DFT results

compound  case  functional  remark  Arrhenius parameter E<sub>a</sub> for the rate constant from the adsorbed state at 250 °C [eV]  lg(k/s⁻¹) for the reaction starting from the adsorbed state, 250 °C  log10 of the reactive sticking coefficient at 250 °C
bare tungsten(110)  reaction [C4H9S]* + Ta(NMe2)5 → NMe2* + [C4H9S]Ta(NMe2)4 (Ta(NMe2)5 = pentakis(dimethylamido)tantalum) at a full inhibitor layer of butanethiol (bound by BuSH → C4H9S* + ½ H2; 6.1 per nm²), 1.48 nm² slab cell, gas phase at 10 Pa  transition-state theory on optB88-vdW//r²SCAN+rVV10  not checked against measurements; a surface atom is drawn up, over an unknown barrier; an inhibitor lifts off the surface, over an unknown barrier; from a constrained structure, not a true saddle; with estimated vibrations  10.01  -86.9  -100.4
amorphous HfO<sub>2</sub> surface with OH groups at a density of 6.7 nm⁻², following the adsorption step Ru(PhEt)(Et-chd) + O-H* → O-Ru(PhEt)(Et-chd·H)*  reaction Ru(PhEt)(Et-chd·H)* + H2 → RuH(PhEt)* + Et-chd·H2, 1.19 nm² slab cell, gas phase at 10 Pa  transition-state theory on optB88-vdW//r²SCAN+rVV10  not checked against measurements; a lower path may exist; one patch of a glass that a learned potential made; the precursor's own reaction is doubtful; the saddle may be that of another motion  1.03  2.0  -10.5